DFT results

Q: What does rev-vdW-DF2 give for SiH₃Br* on Si-terminated TiSi₂(021) (C49 phase, cell with a < c < b) (remark: this method missed its lab check on binding energies; some starts fell apart, so it may be short-lived)?
A: The harmonic Gibbs free energy of adsorption at 10 Pa and 200 °C is 0.85 eV, the harmonic Gibbs free energy of adsorption at 10 Pa and 300 °C is 1.09 eV and the harmonic Gibbs free energy of adsorption at 10 Pa and 400 °C is 1.33 eV.

Task: estimate the DFT-LDA result for tetragonal (P42/nmc) Hf0.5Zr0.5O2 with Y on 12.5% of the cation sites, Ge on 6.25% of the cation sites and compensating vacancies on 3.12% of the O sites (stress-free, one quasi-random Hf13Zr13Y4Ge2O62 cell) (remark: the same calculation in r2SCAN+rVV10 missed its lab check).
Answer: relative energy with respect to the ferroelectric Pca2_1 phase -52.7 meV per formula unit

Q: What does HSE06 on r2SCAN+rVV10 geometries give for rocksalt-structured GaN with 8.33% of its cation sites taken by Zn and 8.33% by Hf (fully relaxed, single Ga₄₀Zn₄Hf₄N₄₈ SQS) (remark: this method missed its lab check)?
A: The calculated electronic band gap (counting any defect levels) is 2.1 eV.

Q: What does r2SCAN+rVV10 give for the reaction [C4H9O3P]H* + HfCl4 → [C4H9O3P]HfCl3* + HCl at a full inhibitor layer of butylphosphonic acid (bound by BuPO3H2 + OH* → PC4H10O3* + H2O; 3.4 per nm²) on a-SiO₂ slab with 4.1 surface OH per nm² (slab cell with a surface area of 1.45 nm²) (remark: not checked against measurements; a chelated product may be lower; one patch of a glass that a learned potential made; the slab has a lower form)?
A: The energy of the adsorbed products relative to the separated reactants is -1.23 eV.